Calculated properties

β-Ag₂Te in P2₁/c, neutral interstitial Cu, supercell of 24 atoms; r2SCAN+SOC; mean density of states in a window of roughly ±0.4 eV centred on EF 0.126 states/eV per atom
Ga2Al2N3As in Pm, neutral Al vacancy (3-fold site), 32-atom cell; DFT-PBEsol; mean density of states in a window of roughly ±0.4 eV centred on EF 0.155 states/eV per atom
Ca₂N in R3̄m, substitutional C impurity at the N site, with 14.3% carbon; DFT-PBEsol; mean density of states in a window of roughly ±0.4 eV centred on EF 0.363 states/eV per atom
MgMn in Pm-3m, Cu substituting for Mn, 1 in 16; optB88-vdW; mean density of states in a window of roughly ±0.4 eV centred on EF 0.928 states/eV per atom; near-EF spin polarization -3.97 %; total spin magnetic moment of the cell 4.093 Bohr magnetons; highest spin moment of any atom 3.621 Bohr magnetons
cubic Ti₂C, substitutional B impurity at the C site, with 25% boron; DFT (r2SCAN); mean density of states in a window of roughly ±0.4 eV centred on EF 0.574 states/eV per atom
NaAu2 in Fd-3m, Pt substituting for Au, 6.25% Pt; DFT (LDA) (remark: doubtful); mean density of states in a window of roughly ±0.4 eV centred on EF 0.270 states/eV per atom
TiNi₅ in F4̄3m, neutral Ti vacancy, supercell of 24 atoms; WC; mean density of states in a window of roughly ±0.4 eV centred on EF 1.351 states/eV per atom
NbW₂CN₂ in P3m1, substitutional Ta impurity at the Nb site, 1-in-4 replacement; r2SCAN+rVV10; mean density of states in a window of roughly ±0.4 eV centred on EF 0.279 states/eV per atom